DFT results

| crystal | system | theory | remark | result |
|---|---|---|---|---|
| interstitial O near the interface of amorphous HfO2 on amorphous InGaZn4O7 | 4.3 Å into the amorphous HfO2 from interface 1, bonded to 2 Hf + 1 O at charge +2, bonded to 3 Hf at charge -2 | HSE06 | one site in one model; a metastable level; the glass itself may hold the carrier; not converged with the cell's size; this method missed its lab check | thermodynamic transition level ε(+2/0) relative to the valence band maximum of amorphous InGaZn4O7 0.97 eV; thermodynamic transition level ε(-1/-2) relative to the valence band maximum of amorphous InGaZn4O7 1.48 eV; depth of the (-1/-2) defect level below the conduction band edge of amorphous InGaZn4O7 0.99 eV; thermodynamic transition level ε(-1/-2) relative to the valence band maximum of amorphous HfO2 1.31 eV; depth of the (-1/-2) defect level below the conduction band edge of amorphous HfO2 4.24 eV |
| an O vacancy near the interface of amorphous Al2O3 on amorphous InGaZn4O7 | 0.1 Å into the amorphous Al2O3 from interface 1, at a site bonded to 2 Al + 2 Zn | TASK | one site in one model; a nearby site is lower; a lower state of another sort isn't counted; not converged with the cell's size; a lower structure may be missing; the same calculation in HSE06 missed its lab check | thermodynamic transition level ε(+2/0) relative to the valence band maximum of amorphous InGaZn4O7 2.05 eV |